Computed values

At the rev-vdW-DF2 level, Hf(N(CH3)2)Cp adsorbed on Hf/N-terminated HfN(100) (remark: the program warned about an electronic state) shows a longest intra-adsorbate Hf-C bond length of 2.54 Å and a length of the longest C-C bond within the adsorbed species of 1.44 Å.